DFT results

Q: What does DFT (PBEsol) give for KAuTeSe₂ (space group #15)?
A: The mean distance from the K site to its 9 nearest neighbours is 3.510 Å.

Task: estimate the hybrid DFT (HSE06) result for K₂AuCuTe₂ (space group #12).
Answer: mean distance from the K site to its 9 nearest neighbours 3.698 Å